PBEsol gives CuGaCl3Br [P1, #1] a B0 of 8 GPa.
HSE06 gives Ba2ZnBi2 [Ibam] a computed lowest direct bandgap of 0.855 eV.
r2SCAN gives barium iron tantalate [P4/mmm, #123] (+1.6% biaxial strain in the (001) plane) (remark: not the ground state) an electronic DOS in a window of about ±0.2 eV centered on the Fermi energy of 0.129 states/eV per atom, a spin polarisation of the electronic states near the Fermi level of -65.74 %, a largest single-site spin moment (m_max) of 4.073 Bohr magnetons, a ΔE vs. the undeformed cell of 5.905 meV atom⁻¹ and a mean in-plane stress (negative in compression) of 4.496 GPa.
PET-OMat-S (machine-learned potential) predicts that Pt2ZnPb2 [P-3m1, #164] has a G_VRH of 15.09 GPa, a modulus of elasticity (Hill average) of 41.19 GPa, an elastic stiffness coefficient c11 of 108.8 GPa, an elastic stiffness coefficient c12 of 60.06 GPa, an elastic stiffness coefficient c13 of 40.23 GPa and an elastic stiffness coefficient c33 of 41.54 GPa.